| Formula | System | Functional | Remark | Closest-contact distance between adsorbate F and surface Hf atoms not bonded to each other [Å] | Maximum change in F–F bond length upon adsorption [Å] |
|---|---|---|---|---|---|
| adsorbed F$_{2}$ on the hydroxylated ($\bar{1}$11) surface of monoclinic HfO$_{2}$, with 2.3 terminal and 2.3 bridging OH groups per nm² | molecular adsorption, coverage 0.76 nm⁻² | r²SCAN+rVV10 | at best metastable, as a reacted form is lower in r2SCAN+rVV10 | 3.05 | 0.062 |